WC predicts that TaW in P4/nmm has a density of states within about 0.4 eV of the Fermi energy of 0.712 states/eV per atom.
r²SCAN+D3(BJ) predicts that Pt₄S₃Se₃Te₂ in Cm has a density of states within about 0.4 eV of the Fermi energy of 0.272 states/eV per atom.
DFT-PBEsol gives a neutral In interstitial in HfZr6In in P4/mmm (32-atom cell) a density of states within about 0.4 eV of the Fermi energy of 1.139 states/eV per atom.
BEEF-vdW gives Ir₂RhGa₄ in I4/mmm a density of states within about 0.4 eV of the Fermi energy of 0.442 states/eV per atom.
hybrid DFT (HSE06) predicts that the C_N[0] defect (site 3 of 3) in Ti₂Nb₂CN₃ in P4mm (supercell of 32 atoms) has a density of states within about 0.4 eV of the Fermi energy of 0.332 states/eV per atom.
hybrid DFT (HSE06) predicts that C substituting for N (site 1 of 2) in Y5ZrN6 in C2/m (1 in 18) has a density of states within about 0.4 eV of the Fermi energy of 0.091 states/eV per atom.
hybrid DFT (HSE06) predicts that the V_Zr[0] defect in ZrCo₄Au in F-43m (supercell of 24 atoms) has a density of states within about 0.4 eV of the Fermi energy of 0.439 states/eV per atom, a spin polarization near EF of -23.23 %, a net spin magnetization integrated over the cell of 29.59 Bohr magnetons and a largest local spin magnetic moment μ_spin of 2.084 Bohr magnetons.
r²SCAN-L predicts that the Au_Pt[0] defect (site 2 of 3) in Mg₂Pt₅Au in Pbam (supercell of 32 atoms) has a density of states within about 0.4 eV of the Fermi energy of 0.714 states/eV per atom.